DFT results

According to hybrid DFT (HSE06), iodine replacing antimony in ordered Ga0.5Al0.5Sb (P-4m2, No. 115) (ordered compound, μi set to the pure elements) (remark: not checked against measurements) has a ΔHf (EF = E_VBM + Eg/2) of 1.32 eV, a ground-state defect charge for EF − EV = Eg/2 of 2 e, a ΔEf(q = +2) with the Fermi energy at the VBM of 0.23 eV and a ΔEf(q = 0) with the Fermi energy at the VBM of 2.04 eV.
According to DD-PBE0 on HSE06 geometries, chlorine replacing oxygen next to gallium replacing zirconium in m-zirconium(IV) oxide (charge -1, spin 1/2, on the O site with 3 Zr at a mean 2.09 Å, about C1 symmetry, nucleus: Zr with 7 O at 2.05 to 2.30 Å, 3.29 Å from the atom with the most spin) (remark: hardly checked against measurements for such a metal; this charge is never the stable one; the orbital term is left out, and may be large; the isotropic part lacks core polarization) has an axial hyperfine parameter b of ⁹¹Zr (defined by A∥ = a + 2b) of -1.21 MHz.
According to DFT (r2SCAN), Al on Si's site near the interface of SiO2 on Si0.75Ge0.25(001) strained to Si (1.3 Å into the amorphous SiO2 from interface 1, at a site bonded to 4 O, Fermi level at the VBM of Si0.75Ge0.25, against fcc Al and Si) (remark: one site in one model; not checked against measurements) has a formation energy of the -1 charge state of -0.35 eV.
At the r²SCAN ΔSCF on HSE06 geometries level, a Si atom (bonded to 2 O at 1.65 to 1.69 Å, 1 N at 1.76 Å and 1 C at 1.90 Å; 1.9 Å from the defect's centre; 2.1 Å into the amorphous SiO2 from the interface at the Si face (0001) of 4H-SiC) at an O vacancy (charge +1; spin moment 1 μB; 2.0 Å into the amorphous SiO2 from the interface at the Si face (0001) of 4H-SiC) in a stack of nitrided SiO2 film on the polar 4H-SiC surfaces (remark: atoms' shifts narrowly missed their lab check; one small model of the interface; the mean of any spin-split line; atoms move off their sites; the carrier is trapped on other atoms nearby; the frozen core made Si's shifts 12% too large in test molecules) shows a Si 2p binding energy shift with respect to the same atom without the defect of -0.46 eV.
According to DFT (PBEsol), La- and W-codoped o-ZrO2 (Pca2₁), La at 12.5% and W at 6.25% of the cation sublattice (σ = 0, Zr26La4W2O64 SQS (one configuration), monodomain, direction 1 = longest axis, direction 3 = +P defined from the fluorite structure) (remark: not checked against measurements) has a C11 of 274 GPa, a C22 of 315 GPa, a C33 of 322 GPa, a C23 of 124 GPa, a C13 of 97 GPa and a C12 of 116 GPa.
According to ωB97M-V//r²SCAN+rVV10, the reaction Ga* + 3 F* + 3 Si(CH3)3(OCH3)(g) → Ga vacancy + Ga(OCH3)3(g) + 3 SiF(CH3)3(g) at a top Ga atom (originally bonded to 6 F) on GaF3(01-12) surface at a six-coordinate site (surface area of 2.01 nm² per cell) (remark: r2SCAN+rVV10 missed its lab check on which materials etch) has an overall reaction energy, normalized per atom removed of 3.63 eV.
According to HSE06 at r²SCAN's lattice, copper replacing gallium next to lithium at an interstitial site in GaAs (gallium monoarsenide) (q = -1, C3v) has a Li–Cu bond length at the defect (64-site supercell, single k-point) of 2.392 Å.
At the DFT (PBEsol) level, Pca2₁ ZrO2 with 6.25% Er on cation sites, compensated by vacancies on 1.56% of O sites (0% biaxially strained (111) film, disorder represented by a single Zr30Er2O63 SQS, concerted polarization flip along the tetragonal pathway) (remark: not checked against measurements) shows a polarization switching barrier of 31.5 meV per formula unit, an energy of the switched state relative to the initial state, with the dopant sites unchanged of 11.5 meV per formula unit and a half of the polarisation reversal 2P_s along the c-axis of 49.1 μC cm⁻².
According to rev-vdW-DF2, adsorbed O2 on the rhodium (111) surface already bearing 1.9 methylcyclopentadienyl groups per square nanometer (in-plane cell area 1.57 nm²) has a net Bader charge of the adsorbate of -0.84 e, a change in work function due to adsorption of 0.18 eV and a largest harmonic frequency of the adsorbed species of 637 cm⁻¹.
At the HSE06 on r²SCAN geometries level, the recoil ejection of SiBr from the surface of Br/Si(100) at a coverage of 3.4 nm⁻² (substrate initially bare with p(2×2) buckled dimers) (whole SiBr group kicked along the outward surface normal, 3 Si–Si bonds to the surface, group's Si atom 2.08 Å below the topmost atom, 1.18 nm² cell, 0 K) (remark: the same calculation in r2SCAN missed its lab check on differences between elements' cohesive energies) shows an unrelaxed binding energy of SiBr (cost of removal as a neutral unit, all atoms fixed) of 6.20 eV.
At the DFT (r2SCAN) level, F_i at the Σ3 (112)[1-10] symmetric tilt GB of fluorite-structured CoSi2 (solute concentration at the boundary of 1 atom/1.04 nm²) (remark: not checked against measurements) shows a segregation energy from its most stable form, which pushes one Co off its site into an interstice, in bulk CoSi2 (negative if bound) (most stable site) of -1.34 eV.
According to DFT (r2SCAN), an O atom (bonded to 2 Ga and 1 Zn; 1.73 Å from the defect) at interstitial H (charge +1; as a hydroxyl; nearest metals Zn at 2.3 Å, Zn at 2.5 Å, Ga at 2.6 Å, Zn at 2.8 Å and Ga at 2.9 Å) in amorphous Ga-Zn oxide (Ga:Zn = 1:2) (remark: not checked against measurements; a learned potential made the glass; includes a lasting rearrangement of the glass; without the cell's charged background, about 0.2 eV higher per unit of positive charge; with the core hole its sign may differ) has an O 1s binding energy shift in the initial-state approximation, relative to the O mean in the pristine film of -0.05 eV and an initial-state O 1s core-level binding energy shift relative to the same atom in the defect-free structure of 0.07 eV.
According to a collision-limit estimate on ωB97M(2)//PBE0-D3(BJ), the gas-phase reaction W(CO)5(NMe3) → W(CO)5 + NMe3 (remark: not checked against measurements) has a log10(k∞,max/s⁻¹) at 200 °C of 0.6, a log10(k∞,max/s⁻¹) at 300 °C of 3.7 and a log10(k∞,max/s⁻¹) at 400 °C of 5.9.
At the LC-ωPBE-D3(BJ)/SMD//B3LYP-D4 level, Sc-N bond breaking by F⁻(aq) in ScN modeled as a ScCl2(H2O)-NHSc(OH)2(H2O) cluster (3 extra explicit H2O, [etchant] = 1 M, incoming ligand coordinates to the metal first) (remark: this method missed its lab check; the metal has fewer neighbors than in many solids, so may react far more easily than its film; the metal may hold too few waters; ωB97M-V's barriers on metals are below measured ones; forms with a further bridge, which can be much lower, were left out) shows a largest free energy barrier at 25 °C measured from the reactants or any preceding minimum of 59.1 kJ/mol and a log₁₀(k_TST/s⁻¹) per bond (25 °C, [etchant] = 1 M) of 2.4.
At the r²SCAN on r²SCAN+rVV10 geometries level, a surface Mo atom (bonded to 10 Mo, and to N of the adsorbate; 0.2 Å above the adsorbate-free surface's top heavy atom) beside intact adsorbed Mo(NMe2)4 on clean (110) surface of molybdenum (at a coverage of 0.89/nm²) (remark: partly dissociated, with a bond stretched by over 18%) shows a Bader effective charge of molybdenum in the ground state of 0.34 e and a net Bader charge of the core-ionized molybdenum atom, core-hole charge included of -0.12 e.
At the transition-state theory on rev-vdW-DF2//r²SCAN+rVV10 level, the reaction O-H* + O-Zr(NMe2)3* → (O)2Zr(NMe2)2* + HNMe2 (later ligand exchange; following O-H* + Zr(NMe2)4 → O-Zr(NMe2)3* + HNMe2; the grafted Zr is bonded to two O of the surface) on monoclinic HfO2(-111) ALD starting surface with 2.3 terminal hydroxyls and 2.3 bridging hydroxyls (OH) per nm² (A = 1.31 nm² per surface cell) (remark: r2SCAN+rVV10 missed its lab check on barriers; the products lie above the transition state) shows a log10 of the rate coefficient for crossing the barrier, in s⁻¹, at 100 °C of -2.4, a log10 of the rate coefficient for crossing the barrier, in s⁻¹, at 200 °C of 0.7, a log10 of the rate coefficient for crossing the barrier, in s⁻¹, at 300 °C of 2.7 and a log10 of the rate coefficient for crossing the barrier, in s⁻¹, at 400 °C of 4.1.
According to ωB97X-D3(BJ), the gas-phase proton-transfer reaction InF3 + CH3SH → In(CH3S)F2 + HF has a S(TS) − S(separated reactants) at 298 K and 1 bar on the singlet spin surface of -154.3 J/(mol K) and a zero-point vibrational energy contribution to the enthalpy of activation from separated reactants along the singlet path of -1.5 kJ/mol.
At the r²SCAN+rVV10 level, the band of the symmetric Si-C stretch of CH3 bonded to Si (one mode per cell) at the reacting site after the step SiMe3(NMe2) → SiMe3* + NMe2* on bare Au(111) (1.2 nm² cell) (remark: such values missed their lab check in r2SCAN+rVV10; the real surface's full reconstruction is left out; the product may have lower forms) shows a harmonic frequency of 617 cm⁻¹ and a harmonic wavenumber ν̃ of the deuterated analogue (D instead of H) of 556 cm⁻¹.
At the HSE06-D3(BJ)//r²SCAN+rVV10 level, the etch step (*Ge)2(*GeH)Ge(OH) + HF(g) → (*Ge)2GeF(OH) + *GeH2 (HF breaking the Ge-Ge dimer bond) on Ge(100)-(2×1):H with one H per dimer atom (simulation cell of 1.28 nm²) (remark: not checked against measurements) shows a pre-reaction adsorption energy (negative = favorable) of -0.60 eV and an energy of reaction (infinitely separated reactants to product) of -0.50 eV.
According to HSE06 on r²SCAN geometries, an O atom (bonded to 1 In, 1 Ga and 1 Zn; 2.69 Å from the defect) at interstitial H (charge +1; as a hydroxyl; nearest metals Zn at 2.5 Å, Zn at 2.5 Å, In at 2.7 Å, In at 2.7 Å and In at 2.7 Å) in amorphous In-Ga-Zn oxide (In:Ga:Zn = 1:1:2) (remark: such values missed their lab check; a learned potential made the glass; includes a lasting rearrangement of the glass) has a ¹⁷O quadrupolar coupling constant C_Q of 4.47 MHz.
At the r²SCAN ΔSCF on r²SCAN+rVV10 geometries level, a Cl atom (in Cl4Mo; bonded to Mo, and to Ir of the surface; Cl-Mo 2.50 Å, Cl-surface Ir 2.40 Å; one of 2 alike) of reacted MoCl5 (split into Cl4Mo (on Ir and O) and Cl (on Ir)) on O-covered Ir(111) (0.25 ML, fcc sites, 2×2) (at a coverage of 0.98/nm²) (remark: its lab check passed, but had no case like this; other products may be lower) shows an EB(Cl 2p3/2) (EF = 0, calibrated to one experimental line) of 198.07 eV.
According to r²SCAN+rVV10, the band of the Si-O stretch of OH bonded to Si (mixed with the motion of the slab's own bonds; 3 modes per cell) at the reacting site after the step O-HfCl3* + O → O-HfOCl2* + Cl (earlier: HfCl4 binds at O-H and loses Cl as HCl) on α-cristobalite SiO2(101) with 4.9 single silanols per nm² (1.6 nm² cell) (remark: such values missed their lab check in r2SCAN+rVV10; the product may have lower forms) has an intensity-weighted band center in the harmonic approximation of 984 cm⁻¹ and a harmonic wavenumber ν̃ of the deuterated analogue (D instead of H) of 955 cm⁻¹.
According to LAK on r²SCAN geometries, an O atom (of a hydroxyl; neighbours Ga at 2.10 Å (which has 5 O), In at 2.14 Å (5 O), In at 2.33 Å (6 O); H at 0.973 Å; 0.97 Å from the defect) at interstitial H (charge -1; as a hydroxyl; nearest metals Ga at 2.6 Å, In at 2.7 Å, In at 2.8 Å, In at 3.0 Å and In at 3.4 Å) in In-Ga-Zn oxide (amorphous, 3:2:1 metal atomic ratio) (remark: such values missed their lab check; a learned potential made the glass; it may ionize in a larger cell; metals trap two of the electrons, and in HSE06 such forms are almost never as stable as charge +1) has a ¹⁷O quadrupolar coupling constant C_Q of -6.76 MHz and an electric-field-gradient (EFG) asymmetry η of 0.40.
At the RPBE on r²SCAN geometries level, zinc replacing silicon in TiSi2 (titanium disilicide) (Cmcm, No. 63) (most favorable crystallographically distinct site) (remark: not checked against measurements) shows a solution energy of Zn relative to bulk Zn and bulk Si of 0.12 eV.
At the DFT (r2SCAN) level, an O atom (bonded to 4 In; 2.76 Å from the defect) at interstitial H (charge -1; as H on metal; nearest metals Zn at 1.7 Å, In at 1.9 Å, In at 2.3 Å, In at 3.1 Å and In at 3.4 Å) in amorphous In-Zn oxide (In:Zn = 5:1) (remark: not checked against measurements; a learned potential made the glass; usually not the lowest form at this charge; without the cell's charged background, about 0.2 eV higher per unit of positive charge; with the core hole its sign may differ) shows an O 1s binding energy shift in the initial-state approximation, relative to the O mean in the pristine film of 0.27 eV and an initial-state O 1s core-level binding energy shift relative to the same atom in the defect-free structure of 0.03 eV.
At the r²SCAN+rVV10 level, a C atom (in C2H7OSn; bonded to 3 H and Sn; one of 2 alike) of the adsorbed product of the step O-SnMe3* + H2O → O-SnMe2(OH)* + CH4 (earlier: SnMe4 binds at O-H and loses Me as CH4) on amorphous InGaZnO4 with 6.9 OH per nm² (coverage 0.86 per nm²) (remark: one small patch, and a learned potential made the glass; the surface is metastable, as it has a lower form; the product may have lower forms) shows a r(C-H) of 1.09 Å, a r(C-Sn) of 2.12 Å and a height relative to the topmost heavy atom of the surface before adsorption of 0.6 Å.
According to r²SCAN+rVV10, B-site silicon with a neighboring hydrogen adatom in a substrate-free single layer of h-BN (remark: depends on the cell's size; not checked against measurements) has a binding energy Eb for neutral pair from neutral constituents (> 0 is attractive) of 4.02 eV.
At the optB88-vdW//rev-vdW-DF2 level, the reaction Ru(acac)3* → Ru(acac)2* + acac* on Ru(10-15) precovered with 10.6 B per nm² (1.69 nm² cell, acac: acetylacetonate) (remark: the same calculation in rev-vdW-DF2 missed its lab check on clean surfaces' barriers; the surface itself rearranges; the program warned about an electronic state; the search may have missed a lower arrangement of the layer; DFT didn't follow the whole path) shows a reaction barrier measured from the adsorbed reactant of 0.68 eV.
According to r²SCAN ΔSCF on r²SCAN+rVV10 geometries, an O atom (bonded to C and Al, and to Si of the surface) of intact adsorbed AlMe2(OiPr) on clean NiSi(010) (Pnma setting, b the shortest axis) (at a coverage of 0.44/nm²) (remark: not checked against measurements; the thin slab distorts; the surface is metastable, as it has a lower form; at best metastable, as a reacted form is lower) has a core-level O 1s binding-energy shift (relative to O bonded to C and Al in gaseous AlMe2(OiPr), after adding the adsorbate-free surface's work function) of 0.51 eV, an initial-state part of the O 1s shift (relative to O bonded to C and Al in gaseous AlMe2(OiPr), after adding the adsorbate-free surface's work function) of 2.90 eV and a final-state (screening) part of the O 1s shift (relative to O bonded to C and Al in gaseous AlMe2(OiPr), after adding the adsorbate-free surface's work function) of -2.39 eV.
At the LAK on r²SCAN geometries level, an O atom (bonded to 3 Ga; 2.95 Å from the defect) at interstitial H (charge -1; as a hydroxyl; nearest metals In at 2.4 Å, Ga at 2.6 Å, In at 2.8 Å, Ga at 3.1 Å and Ga at 3.3 Å) in amorphous In-Ga oxide (In:Ga = 1:1) (remark: such values missed their lab check; a learned potential made the glass; metals trap two of the electrons, and in HSE06 such forms are almost never as stable as charge +1; the sign means little, as η is near 1) shows a ¹⁷O quadrupolar coupling constant C_Q of 3.56 MHz.
According to PBEsol ΔSCF on r²SCAN+rVV10 geometries, a surface O atom (bonded to 3 Zn, and to Ge of the adsorbate; level with the adsorbate-free surface's top heavy atom) beside reacted GeH4 (split into GeH3 (on O) and H (on Zn)) on pristine (10-10)-oriented slab of wurtzite-phase ZnO (at a coverage of 0.75/nm²) (remark: its lab check passed, but had no case like this; other products may be lower) has a BE(O 1s) relative to E_vac of the surface prior to adsorption (single-line experimental calibration) of 536.45 eV and a ΔBE(O 1s) vs. the substrate peak of 0.83 eV.
At the optB88-vdW//rev-vdW-DF2 level, the reaction Si2Cl6* → 2 SiCl3* on Si-terminated PtSi(011) (axes b < a < c) precovered with 3.8 CH3 per nm² (in-plane cell area 1.58 nm²) (remark: the same calculation in rev-vdW-DF2 missed its lab check on clean surfaces' barriers; the path may rise further; only an estimate, as no saddle converged; further bonds break past the saddle) shows a reaction barrier measured from the adsorbed reactant of 0.50 eV and a transition-state level on the energy profile, with the gas-phase reactant as zero of -0.30 eV.